Calculated properties

In4Ga2Se5S (P3m1), +2.4% uniaxial strain along [1-100] by BLYP+D3(BJ) → calculated minimum direct band gap 0.413 eV
orthorhombic C2Cl4N3P (Cmcm), +1.5% biaxial strain in the (010) plane by MS1 → calculated minimum direct band gap 4.170 eV
cubic LaAlF6 (Fm-3m), +2% uniaxial strain along [110] by AM05 → calculated minimum direct band gap 6.539 eV
monoclinic Ba2InGaO5 (Cm), +0.5% biaxial strain in the (001) plane by r2SCAN meta-GGA → calculated minimum direct band gap 2.715 eV